Formula & Symmetry & System & Functional & Remark & Result \\
\hline
Mg$_{4}$IrCu & I422 & P = 2.5 GPa & HSE06 & - & average DOS within approximately ±0.2 eV of the Fermi level 0.140 states/eV per atom \\
NiPtCu$_{8}$ & P4/m & - & r²SCAN & doubtful & average DOS within approximately ±0.2 eV of the Fermi level 0.430 states/eV per atom \\
CaHgNi$_{4}$ & F$\bar{4}$3m & - & LAK & doubtful: the cells may be in different spin or electronic states, so their differences needn't come from the stated change & average DOS within approximately ±0.2 eV of the Fermi level 0.888 states/eV per atom \\
TaVW2 & P2/m & - & r2SCAN+SOC & - & average DOS within approximately ±0.2 eV of the Fermi level 0.878 states/eV per atom; mean Fermi velocity ⟨v$_{F}$⟩ 4.447 10⁵ m/s \\
La$_{3}$MnSb & P4mm & - & optB88-vdW & - & average DOS within approximately ±0.2 eV of the Fermi level 0.717 states/eV per atom \\
Nd$_{2}$PtPdP$_{2}$ & P$\bar{6}$m2 & keeping the La$_{2}$PtPdP$_{2}$ lattice & PBEsol+SOC & - & average DOS within approximately ±0.2 eV of the Fermi level 2.864 states/eV per atom; maximum atom-resolved spin moment 3.010 Bohr magnetons; maximum absolute local orbital moment 2.281 Bohr magnetons \\
Pt$_{2}$CuIn & I4/mmm & - & LDA & - & average DOS within approximately ±0.2 eV of the Fermi level 0.279 states/eV per atom; mean Fermi velocity ⟨v$_{F}$⟩ 9.589 10⁵ m/s \\
Au$_{3}$Sb & I4/mmm & - & PBEsol & - & average DOS within approximately ±0.2 eV of the Fermi level 0.413 states/eV per atom; mean Fermi velocity ⟨v$_{F}$⟩ 7.256 10⁵ m/s; Drude ħω_p (rms average over x, y and z) 6.111 eV; in-plane Drude plasma frequency 6.210 eV; c-axis Drude plasma frequency 5.910 eV; direction-averaged ρλ 11.42 10⁻¹⁶ Ω m² \\
VPt$_{2}$S$_{5}$Se & P3m1 & - & TM & - & average DOS within approximately ±0.2 eV of the Fermi level 0.224 states/eV per atom; spin polarization near E$_{F}$ 73.54 %; maximum atom-resolved spin moment 1.207 Bohr magnetons \\
Cu$_{3}$MoAs$_{2}$ & P$\bar{4}$m2 & - & r²SCAN & - & average DOS within approximately ±0.2 eV of the Fermi level 0.299 states/eV per atom \\
ordered Be$_{2}$Zr$_{0.5}$Ti$_{0.5}$ & Immm & (001) biaxial strain, ε = -0.5% & SOGGA & - & average DOS within approximately ±0.2 eV of the Fermi level 0.537 states/eV per atom; energy difference ΔE with respect to the unstrained lattice 0.551 meV atom⁻¹; average of the two in-plane principal stresses (tension taken as positive) -1.437 GPa \\
ZrTa$_{3}$Ge$_{2}$ & I4mm & - & HSE06 & - & average DOS within approximately ±0.2 eV of the Fermi level 0.267 states/eV per atom \\